First-principles data

With r²SCAN+rVV10, we obtain for chalcopyrite CdSnP2 a hydrogenic donor binding energy of 5.8 meV, an aB* of a hydrogen-like donor of 93.4 angstrom and a total (electronic + ionic) dielectric constant ε0 for screening of a point charge of 13.2.
With DFT-r2SCAN, we obtain for CaMgS2 [R-3m] a hydrogenic donor binding energy of 58.1 meV, an aB* of a hydrogen-like donor of 9.7 angstrom and a total (electronic + ionic) dielectric constant ε0 for screening of a point charge of 12.6.
With DFT-r2SCAN, we obtain for cadmium aluminum oxide (CdAl2O4) [No. 62] a hydrogenic donor binding energy of 37.9 meV, an aB* of a hydrogen-like donor of 14.8 angstrom and a total (electronic + ionic) dielectric constant ε0 for screening of a point charge of 12.7.
With DFT-r2SCAN, we obtain for ordered CdIn0.5Ga0.5GeN3 [No. 1] a hydrogenic donor binding energy of 15.0 meV, an aB* of a hydrogen-like donor of 41.7 angstrom and a total (electronic + ionic) dielectric constant ε0 for screening of a point charge of 11.5.